First-principles data

compound & system & functional & remark & result \\
\hline
amorphous GeS2 & one H2O molecule, at one cell's lowest site, centred 2.41 Å from the nearest atom of the undisturbed glass, closest contact H to S 2.14 Å, at rest & r2SCAN+rVV10 & a learned potential made the glass; bonds of the glass change & rigid-host harmonic frequency ω of guest mode 7 (in descending order of frequency) 300 cm-1; rigid-host harmonic frequency ω of guest mode 8 (in descending order of frequency) 250 cm-1; rigid-host harmonic frequency ω of guest mode 9 (in descending order of frequency) 200 cm-1 \\
loss of one H atom from adsorbed CH₃OH to the Rh(111) surface, leaving CH₂OH* and H*, at a PF₃ precoverage of 3.0 per nm² & A = 1.01 nm² & harmonic transition-state theory on r2SCAN+rVV10//rev-vdW-DF2 & the same calculation in rev-vdW-DF2 missed its lab check on clean surfaces' barriers; the slab's lower magnetic state isn't used & log10(kf/s⁻¹) at 200 °C 7.0; log10(kf/s⁻¹) at 300 °C 8.0; log10(kf/s⁻¹) at 400 °C 8.7; lg(k_rev/s⁻¹) at 300 °C, site-normalised, unit coverages 6.0 \\
(0001) face of beta-Si₃N₄ carrying 6.0 NH₂ and 6.0 NH groups per square nanometer & etch step (*N)2(*NH)Si(OH) + H2O(g) + NH3(g) → (*N)2Si(OH)2···*NH2 + NH3(g) (H2O adding across the Si-N back bond (to *NH), with NH3 as the proton's relay), in-plane cell area of 1.50 nm² & r2SCAN+rVV10 & the saddle covers only a later part of the step & Si-O distance at the transition state (a bond that the reaction forms) 1.76 Å; N···H distance in the TS, shorter of the two bonds that form 1.04 Å; N-H distance at the TS (longer of the two bonds formed) 1.38 Å; scissile O–H bond length in the transition structure 3.41 Å; scissile N–H bond length in the transition structure 1.25 Å; lower limit on the imaginary-mode frequency νi at the saddle point 777 cm-1 \\
amorphous In-Zn-O with In:Zn = 5:1 & O atom (bonded to 3 In at 2.04 to 2.12 Å), no defects, quench #5 & r2SCAN & such values missed their lab check; a learned potential made the glass; the sign means little, as η is near 1 & ¹⁷O NMR quadrupolar coupling parameter C_Q -4.67 MHz; quadrupolar asymmetry 0.94 \\